Computed values

cubic Y2O3 (Ia-3), S on O's site by HSE06 hybrid DFT (remark: this charge state isn't settled) → nearest-neighbour S–Y distance, charge state 0 2.49 Å, S displacement from the ideal lattice site, charge state 0 0.37 Å, nearest-neighbour S–Y distance, charge state -1 2.49 Å, S displacement from the ideal lattice site, charge state -1 0.38 Å